First-principles data

Calculations on bis(hexafluoroacetylacetonato)copper adsorbed on a full inhibitor layer of (dimethylamino)trimethylsilane (bound by SiMe3(NMe2) + H* → SiC3H9* + C2H7N; 2.8 per nm²) on a-SiO$_2$ slab with 4.1 surface OH per nm² (surface cell area 1.45 nm²) with optB88-vdW//r2SCAN+rVV10 (remark: not checked against measurements; crowded by its periodic images; one patch of a glass that a learned potential made; the slab has a lower form) yield a molecular adsorption energy (negative if bound) of -1.16 eV. With rev-vdW-DF2//r2SCAN+rVV10, we obtain for HfCl4 adsorbed on a full inhibitor layer of aniline (bound by aniline → C6H6N* + ½ H2; 2.7 per nm²) on W (110), bare (surface cell area 1.48 nm²) (remark: not checked against measurements) a molecular adsorption energy (negative if bound) of -0.58 eV. With HSE06-D3(BJ)//r2SCAN+rVV10, we obtain for tetrakis(dimethylamido)hafnium adsorbed on a full inhibitor layer of 1,2-ethanedithiol (bound by ethanedithiol + OH* → C2H5S2* + H2O; 3.3 per nm²) on a-HfO$_2$ slab with 6.7 surface OH per nm² (surface cell area 1.19 nm²) (remark: not checked against measurements; one patch of a glass that a learned potential made) a molecular adsorption energy (negative if bound) of -0.91 eV. With rev-vdW-DF2//r2SCAN+rVV10, we obtain for MoCl5 adsorbed on a full inhibitor layer of phenol (bound by phenol → C6H5O* + ½ H2; 5.6 per nm²), less one molecule per cell, on bare TiN(100) (1.78 nm² cell) (remark: not checked against measurements; its electronic state is in doubt; the adsorbed precursor has a lower state, perhaps behind a barrier; the adsorbed precursor is ionized, so this holds only at about one per cell) a molecular adsorption energy (negative if bound) of -1.65 eV.